First-principles data

- Fr3PaTe4 [Cmmm]: r2SCAN+rVV10 formation energy from the elements -1.1 eV per atom
- Ce2ThO6 [Immm]: r2SCAN formation energy from the elements -3.9 eV per atom
- LiPuBr3 [P21/m]: r2SCAN+U formation energy from the elements -1.8 eV per atom
- CrCmO3 [Pnma]: r2SCAN+U formation energy from the elements -3.1 eV per atom
- K3Mg2USe6 [C2/m]: r2SCAN+rVV10 formation energy from the elements -1.5 eV per atom
- Ni5Se8 [F-43m]: r2SCAN formation energy from the elements -0.3 eV per atom
- Rb3Li2PuBr9 [P-3m1]: r2SCAN+U formation energy from the elements -1.8 eV per atom
- TmCoO3 [Pnma]: r2SCAN+U formation energy from the elements -2.7 eV per atom
- Nb4InB2As [P-6m2]: r2SCAN formation energy from the elements -0.6 eV per atom
- NbRh3In2 [P4/mmm]: r2SCAN formation energy from the elements -0.5 eV per atom
- ordered Hf0.5Ti0.5B2 [P6/mmm]: r2SCAN formation energy from the elements -1.1 eV per atom
- cubic antifluorite K2IrCl6: r2SCAN+rVV10 formation energy from the elements -1.5 eV per atom; vs experiment: formation enthalpy -1196 kJ/mol
- La3Cu4Zn4 [Immm]: r2SCAN formation energy from the elements -0.3 eV per atom
- KTbSiS4 [P21]: r2SCAN+rVV10 formation energy from the elements -1.7 eV per atom
- Ba2Mg3In4Al [P-4m2]: r2SCAN formation energy from the elements -0.4 eV per atom
- RbNaMnCl6 [P312]: r2SCAN+U+rVV10 formation energy from the elements -1.5 eV per atom
- ErMnNi4 [F-43m]: r2SCAN formation energy from the elements -0.4 eV per atom
- ZnSbF6 [R-3]: r2SCAN formation energy from the elements -2.4 eV per atom
- KHg2FeCl8 [P-1]: r2SCAN+U+rVV10 formation energy from the elements -1.1 eV per atom
- RuRh2Pt [C2/m]: r2SCAN formation energy from the elements 0.0 eV per atom
- Pd7GeSb2 [I4/mmm]: r2SCAN formation energy from the elements -0.4 eV per atom
- Sr2ScPt7P3 [I-4m2]: r2SCAN formation energy from the elements -1.1 eV per atom
- C26H34N2O4S4 [P-1]: r2SCAN+rVV10 formation energy from the elements -0.2 eV per atom
- NaInPaCl6 [P-31c]: r2SCAN+rVV10 formation energy from the elements -2.0 eV per atom